Simulation summary

Q: What does r2SCAN give for K2HgSiS3Se in Cm?
A: The mean K-site bond distance (CN = 4) is 3.163 Å.